First-principles data

LAK on r²SCAN geometries gives an O atom (bonded to 4 Zn; 3.04 Å from the defect) at an O vacancy holding one H (charge +1; as H on metal; the missing O was bonded to 2 In and 2 Zn; nearest metals Zn at 2.0 Å, In at 2.3 Å, In at 2.3 Å, Zn at 3.0 Å and Zn at 3.1 Å) in amorphous In-Ga-Zn oxide (In:Ga:Zn = 2:1:3) (remark: such values missed their lab check; a learned potential made the glass) a quadrupole coupling C_Q of ¹⁷O of -2.78 MHz. LAK on r²SCAN geometries gives an O atom (bonded to 1 In and 2 Ga; to 3 Ga without the defect; 2.69 Å from the defect) at an O vacancy holding one H (charge -1; as H on metal; the missing O was bonded to 1 In and 2 Ga; nearest metals In at 1.9 Å, Ga at 2.0 Å, Ga at 2.8 Å, Ga at 3.5 Å and Ga at 3.6 Å) in indium gallium oxide (amorphous, 1 In per 5 Ga) (remark: such values missed their lab check; a learned potential made the glass; it may ionize in a larger cell; metals trap two of the electrons, and in HSE06 such forms are almost never as stable as charge +1; the sign means little, as η is near 1) a quadrupole coupling C_Q of ¹⁷O of -4.93 MHz. r2SCAN meta-GGA gives an O atom (bonded to 3 In and 1 Ga; 2.82 Å from the defect) at an O vacancy (charge +2; the missing O was bonded to 4 In; nearest metals In at 2.4 Å, In at 2.4 Å, In at 2.6 Å, In at 2.7 Å and Ga at 3.3 Å) in amorphous In-Ga-Zn oxide (In:Ga:Zn = 3:2:1) (remark: such values missed their lab check; a learned potential made the glass; includes a lasting rearrangement of the glass) a quadrupole coupling C_Q of ¹⁷O of 1.77 MHz and a field-gradient asymmetry η of 0.68. LAK on r²SCAN geometries gives an O atom (bonded to 1 Ga and 2 Zn; 2.89 Å from the defect) at an O vacancy holding two H (charge 0; as two H on metals; the missing O was bonded to 3 Ga; nearest metals Ga at 2.1 Å, Ga at 2.3 Å, Ga at 2.9 Å, Zn at 3.0 Å and Ga at 3.2 Å) in amorphous multicomponent oxide with In, Ga and Zn cations in a mole ratio of 1:4:1 (remark: such values missed their lab check; a learned potential made the glass; includes a lasting rearrangement of the glass) a quadrupole coupling C_Q of ¹⁷O of 4.54 MHz. r2SCAN meta-GGA predicts that an O atom (bonded to 2 In and 1 Zn at 2.01 to 2.10 Å) in amorphous In-Ga-Zn oxide (In:Ga:Zn = 2:1:2) (defect-free, quenched sample 6) (remark: such values missed their lab check; a learned potential made the glass; the sign means little, as η is near 1) has a quadrupole coupling C_Q of ¹⁷O of -4.37 MHz and a field-gradient asymmetry η of 0.90. HSE06 on r²SCAN geometries predicts that an O atom (bonded to 2 Ga and 1 Zn; 3.86 Å from the defect) at an O vacancy holding two H (charge 0; as two H on metals; the missing O was bonded to 3 Ga; nearest metals Ga at 1.8 Å, Ga at 2.1 Å, Ga at 2.2 Å, Zn at 3.4 Å and Ga at 3.5 Å) in gallium zinc oxide (amorphous, 2 Ga per 1 Zn) (remark: such values missed their lab check; a learned potential made the glass) has a quadrupole coupling C_Q of ¹⁷O of 5.37 MHz. r2SCAN meta-GGA gives an O atom (bonded to 4 Zn at 1.96 to 2.04 Å) in indium zinc oxide (amorphous, 1 In per 1 Zn) (defect-free, quenched sample 7) (remark: such values missed their lab check; a learned potential made the glass) a quadrupole coupling C_Q of ¹⁷O of -2.06 MHz and a field-gradient asymmetry η of 0.87. HSE06 on r²SCAN geometries predicts that an O atom (bonded to 1 In, 1 Ga and 1 Zn at 1.88 to 2.12 Å) in amorphous multicomponent oxide with In, Ga and Zn cations in a mole ratio of 4:1:1 (defect-free, quenched sample 7) (remark: such values missed their lab check; a learned potential made the glass) has a quadrupole coupling C_Q of ¹⁷O of 3.49 MHz. LAK on r²SCAN geometries gives an O atom (bonded to 1 In, 1 Ga and 1 Zn; 2.67 Å from the defect) at interstitial H (charge -1; as a hydroxyl; nearest metals Ga at 2.4 Å, In at 2.5 Å, Ga at 2.7 Å, Zn at 2.7 Å and In at 2.7 Å) in amorphous In-Ga-Zn oxide (In:Ga:Zn = 2:1:1) (remark: such values missed their lab check; a learned potential made the glass; metals trap two of the electrons, and in HSE06 such forms are almost never as stable as charge +1; includes a lasting rearrangement of the glass) a quadrupole coupling C_Q of ¹⁷O of 5.17 MHz. r2SCAN meta-GGA gives an O atom (bonded to 3 In; 3.96 Å from the defect) at interstitial H (charge +1; as a hydroxyl; nearest metals In at 2.6 Å, In at 2.6 Å, In at 2.6 Å, In at 2.8 Å and In at 3.4 Å) in indium zinc oxide (amorphous, 5 In per 1 Zn) (remark: such values missed their lab check; a learned potential made the glass) a quadrupole coupling C_Q of ¹⁷O of 5.36 MHz and a field-gradient asymmetry η of 0.31. r2SCAN meta-GGA predicts that an O atom (bonded to 1 Ga and 3 Zn; 3.43 Å from the defect) at an O vacancy holding one H (charge +1; as H on metal; the missing O was bonded to 2 Ga and 1 Zn; nearest metals Ga at 2.1 Å, Zn at 2.3 Å, Ga at 2.4 Å, Ga at 3.0 Å and Zn at 3.2 Å) in gallium zinc oxide (amorphous, 1 Ga per 2 Zn) (remark: such values missed their lab check; a learned potential made the glass; includes a lasting rearrangement of the glass) has a quadrupole coupling C_Q of ¹⁷O of 3.53 MHz and a field-gradient asymmetry η of 0.57. HSE06 on r²SCAN geometries predicts that an O atom (bonded to 1 In and 2 Ga; 2.32 Å from the defect) at an O vacancy holding one H (charge -1; as H on metal; the missing O was bonded to 1 In, 2 Ga and 1 Zn; nearest metals Zn at 1.6 Å, Ga at 2.0 Å, Ga at 2.1 Å, In at 2.5 Å and Ga at 2.9 Å) in amorphous multicomponent oxide with In, Ga and Zn cations in a mole ratio of 2:3:1 (remark: such values missed their lab check; a learned potential made the glass; it may ionize in a larger cell; metals trap two of the electrons, and in HSE06 such forms are almost never as stable as charge +1) has a quadrupole coupling C_Q of ¹⁷O of 6.52 MHz.